Computed values

At the PET-OMat-S (machine-learned potential) level, tetragonal Li2CdSiSe4 [I-4] ((001) biaxial strain, ε = +2.4%) shows a volume per atom of 25.4 Å^3/atom.